Computed values

[HSE06] molecule of O2 occupying an interstice of the amorphous InGaZnO4 network, adjacent to a void, where the 0 charge state is a spin-triplet O2 molecule with one O coordinated to In at 2.63 Å and the other to no cation (remark: a learned potential made the glass; not checked against measurements, and a related check on crystals missed; one site in one model): effective U of the defect = -0.29 eV